DFT results

r2SCAN meta-GGA run on In3Ga5As8 (space group Amm2) finished: calculated band gap = 0.6 eV
PBEsol+D3(BJ) run on MgZnGeO4 (space group Imma) finished: calculated band gap = 1.8 eV
DFT (PBEsol) run on CoPt, (110) film, about 11 Å thick, with Si for the outermost Pt (remark: doubtful) finished: spin polarisation of the electronic states near the Fermi level = -57.23 %
r2SCAN meta-GGA run on Mo2 W5(100) surface (space group Fmmm, orthorhombic), 6.3 Å slab (remark: doubtful: the cells may differ in a second way, such as a distortion that only some of them made, so their differences needn't come from the stated change) finished: surface energy = 3.9 J m-2